## amorphous HfO2 slab terminated by 6.7 F per nm², reaction Ru(tmm)(CO)3 → Ru(tmm)(CO)2* + CO (Ru(tmm)(CO)3 = tricarbonyl(trimethylenemethane)ruthenium) at a full inhibitor layer of butanethiol (bound by BuSH + F* → C4H9S* + HF; 4.2 per nm²), less one molecule per cell,, in-plane cell area 1.19 nm², pressure of the gas 10 Pa
transition-state theory on ωB97M-V//r2SCAN+rVV10 results
remark: not checked against measurements; one patch of a glass that a learned potential made; the slab has a lower form; with estimated vibrations
log10(net TOF / s⁻¹) at 150 °C, without competing reactions: -12.4
log10(net TOF / s⁻¹) at 250 °C, without competing reactions: -10.3
log10(net TOF / s⁻¹) at 350 °C, without competing reactions: -8.7